Calculated properties

Within binary-encounter-Bethe (BEB) theory on Hartree-Fock orbitals with an ωB97M-V threshold, gaseous Mo(tBu)F5 (name: (tert-butyl)pentafluoromolybdenum) (remark: not checked against measurements; Hartree-Fock's electronic state may differ from DFT's) is found to have a Maxwellian electron-impact ionization rate coefficient at Te = 2 eV of 1.1e-16 m³/s, a Maxwellian electron-impact ionization rate coefficient at Te = 3 eV of 1.2e-15 m³/s, a Maxwellian electron-impact ionization rate coefficient at Te = 5 eV of 1.1e-14 m³/s and a Maxwellian electron-impact ionization rate coefficient at Te = 10 eV of 7.9e-14 m³/s.
imidazole adsorbed on bare Ru(0001) (molecularly adsorbed at 0.99 per nm²) was studied in r2SCAN+rVV10, where its net Bader charge of the adsorbate equals -0.41 e and its change in work function on adsorption (ΔΦ) equals -1.07 eV.
Within transition-state theory on r2SCAN+rVV10, the reaction [C2H3O2]* + Ru(EtCp)2 → EtCp* + [C2H3O2]Ru(EtCp)* (Ru(EtCp)2 = bis(ethylcyclopentadienyl)ruthenium) at a full inhibitor layer of acetic acid (bound by AcOH + OH* → C2H3O2* + H2O; 6.7 per nm²), less one molecule per cell, on amorphous HfO₂ surface with an OH density of 6.7 nm⁻² (surface cell area 1.19 nm², p = 10 Pa) (remark: not checked against measurements; from a constrained structure, not a true saddle; one patch of a glass that a learned potential made; the final products' energy is unknown; with estimated vibrations) is found to have a log10 of the site-normalised net rate (s⁻¹) at 150 °C, parallel reactions not considered of -49.1, a log10 of the site-normalised net rate (s⁻¹) at 250 °C, parallel reactions not considered of -40.1 and a log10 of the site-normalised net rate (s⁻¹) at 350 °C, parallel reactions not considered of -33.9.
Within r2SCAN meta-GGA, Al substituting for Co at the coincidence interface between O-terminated α-quartz SiO₂(0001) and B20 CoSi(001) (substituting for Co on the interface plane, one solute atom per 1.54 nm², matched at 8:7 surface cells, rotated by 0°, SiO2 strained by 2.9% and 1.8%) (remark: not checked against measurements; an idealized interface, with no sites tried inside the SiO2; the partner has distorted; the host has moments that may be an artifact; the interface was relaxed in a higher electronic state; the solute relaxes over 1 Å off that site) is found to have a segregation energy relative to a substitutional site in bulk CoSi (negative = favorable segregation) of -2.23 eV.
Within r2SCAN meta-GGA, an O atom (bonded to 2 Ga and 1 Zn; 2.88 Å from the defect) at an O vacancy holding two H (charge +2; as one H on metal and a hydroxyl; the missing O was bonded to 2 In and 1 Ga; nearest metals Ga at 1.8 Å, In at 2.3 Å, In at 2.4 Å, Ga at 3.2 Å and In at 3.4 Å) in reduced-density amorphous InGaZnO₄ (ρ = 5.24 g cm⁻³) (remark: such values missed their lab check; a learned potential made the glass) is found to have a ¹⁷O quadrupolar coupling constant C_Q of 5.47 MHz and a quadrupolar asymmetry parameter ηQ of 0.60.
An O atom (bonded to 3 In and 1 Ga; 3.06 Å from the defect) at an O vacancy (charge 0; the missing O was bonded to 1 In, 1 Ga and 2 Zn; nearest metals Ga at 1.7 Å, Zn at 1.8 Å, Zn at 1.9 Å, In at 2.6 Å and Ga at 3.3 Å) in a-In–Ga–Zn–O with cation ratio In:Ga:Zn = 3:1:2 was studied in r2SCAN meta-GGA (remark: not checked against measurements; a learned potential made the glass; with the core hole its sign may differ), where its initial-state O 1s core-level binding energy shift relative to the O average in the defect-free film equals 0.19 eV and its O 1s binding energy shift without final-state effects, relative to the same atom in the absence of the defect equals -0.13 eV.
polar o-ZrO₂ with 6.25% of the cations replaced by Ti ((111) film with εxx = εyy = -2% in the film plane, one quasirandom Zr₃₀Ti₂O₆₄ supercell, monodomain, index 1 for the long axis, index 3 for the polarization direction relative to fluorite) was studied in DFT-LDA (remark: not checked against measurements), where its piezoelectric constant e33 equals -2.43 C/m², its piezoelectric constant e31 equals -1.14 C/m², its piezoelectric constant e32 equals -2.05 C/m², its piezoelectric constant e15 equals -0.18 C/m² and its piezoelectric constant e24 equals 0.85 C/m².
Within DD-PBE0 on HSE06 geometries, W on Si's site in diamond cubic Si (Fd-3m) (charge 0, spin 1, about Td symmetry, nucleus: Si with 3 Si at 2.36 Å and 1 W at 2.45 Å, 2.45 Å from the atom with the most spin, mean of 4 alike) is found to have a spin density integrated over the atom's Voronoi cell of 0.034 electrons.